Computed values

[PBE+D3(BJ)] In3La (space group Pm-3m, cubic), (111)-oriented surface, thickness t = 11.1 Å (remark: doubtful: it includes the strain energy of another functional's geometry): surface energy = 1.0 J/m²
[r²SCAN] MoTiC (space group I-4m2, tetragonal), (100)-oriented surface, thickness t = 6.3 Å: surface energy = 2.2 J/m²
[MACE-MPA-0+D3(BJ) (machine-learned potential)] rhombohedral lanthanum gallate, (11-20)-oriented surface, thickness t = 5.5 Å: surface energy = 1.2 J/m²
[PET-OMat-S (machine-learned potential)] Ti2HfN3 (space group I4/mmm, tetragonal), (110)-oriented surface, thickness t = 4.4 Å: surface energy = 1.2 J/m²
[PET-MAD-S 1.6 (machine-learned potential)] Ga13C2 (space group R-3m, rhombohedral), (0001)-oriented surface, thickness t = 11.9 Å: surface energy = 1.3 J/m²
[r²SCAN] BiGaRu2 (space group P21, monoclinic), (001)-oriented surface, thickness t = 15.2 Å (remark: doubtful: it includes the strain energy of another functional's geometry): surface energy = 0.8 J/m²
[LDA+U] TiHfSr2O6 (space group I4/m, tetragonal), (100)-oriented surface, thickness t = 5.6 Å (remark: doubtful: it includes the strain energy of another functional's geometry): surface energy = 1.3 J/m²
[PBEsol] LiMg2Sn (space group Cm), (010) surface, 8.1 Å film (remark: doubtful: it includes the strain energy of another functional's geometry): surface energy = 0.5 J/m²
[PBEsol] Bi3Ba2 (space group Immm, orthorhombic), (010)-oriented surface, thickness t = 3.9 Å: surface energy = 0.6 J/m²
[LDA] TiZrSi2 (space group Pmc21, orthorhombic), (010)-oriented surface, thickness t = 5.1 Å (remark: doubtful: it includes the strain energy of another functional's geometry): surface energy = 2.7 J/m²
[PBEsol] rhodium, (110)-oriented surface, thickness t = 5.3 Å: surface energy = 3.0 J/m²
[PBEsol+D3(BJ)] Li2CaSi (space group P4/mmm), (110) surface, 5.0 Å film (remark: doubtful: it includes the strain energy of another functional's geometry): surface energy = 0.7 J/m²
[PBEsol] rock salt lead selenide (space group Fm-3m, cubic), (001)-oriented surface, thickness t = 9.3 Å: surface energy = 0.3 J/m²
[RPBE] Hf2CSi (space group Pmn21, orthorhombic), (100)-oriented surface, thickness t = 9.6 Å (remark: doubtful: it includes the strain energy of another functional's geometry): surface energy = 1.7 J/m²
[PET-MAD-S 1.6 (machine-learned potential)] eta-Sn4Au (space group Ccce, orthorhombic), (001)-oriented surface, thickness t = 9.8 Å: surface energy = 0.4 J/m²
[PBEsol] sodium niobate (space group R3c, rhombohedral), (11-20)-oriented surface, thickness t = 11.0 Å: surface energy = 0.9 J/m²
[PET-OMAD-S (machine-learned potential)] IrPt (space group R-3m, rhombohedral), (11-20)-oriented surface, thickness t = 8.2 Å: surface energy = 2.6 J/m²
[PBEsol] CaMgO2 (space group R-3m, rhombohedral), (10-10)-oriented surface, thickness t = 3.7 Å: surface energy = 1.5 J/m²
[PBE] Ta2MoCo (space group Fm-3m), (110) surface, 6.6 Å film (remark: doubtful: it includes the strain energy of another functional's geometry): surface energy = 2.7 J/m²
[PBEsol] Cd3HgTe4 (space group Cm), (010) surface, 4.6 Å film: surface energy = 0.2 J/m²
[PBEsol] rubidium hexafluorostannate (space group P-3m1, trigonal), (10-10)-oriented surface, thickness t = 5.4 Å (remark: doubtful: it includes the strain energy of another functional's geometry): surface energy = 0.3 J/m²
[PET-MAD-S 1.6 (machine-learned potential)] WTiCN (space group P3m1, trigonal), (11-20)-oriented surface, thickness t = 8.6 Å: surface energy = 3.4 J/m²
[Stillinger-Weber (force field)] zinc-blende HgSe (space group F-43m), (110) surface, 6.6 Å film: surface energy = 0.5 J/m²
[PBE] MoWGeSi3 (space group Amm2, orthorhombic), (010)-oriented surface, thickness t = 6.9 Å: surface energy = 2.0 J/m²